Calculated properties

PBEsol ΔSCF on r²SCAN+rVV10 geometries run on clean cubic TaN(100) in a distorted geometry, surface Ta atom (bonded to 5 N, and to In of the adsorbate; 0.6 Å below the adsorbate-free surface's top heavy atom) beside reacted InMe3 (split into CH3In (on Ta) and 2 × CH3 (on Ta)), adsorbate coverage of 0.65 per nm² (remark: its lab check passed, but had no case like this; the thin slab distorts; the surface is metastable, as it has a lower form; the slab is probably too thin, so it may be 0.4 eV off; its calibration, in a metal, may not carry over; other products may be lower) finished: core-level Ta 4f7/2 binding energy (from the Fermi level, calibrated to one measured line) = 23.61 eV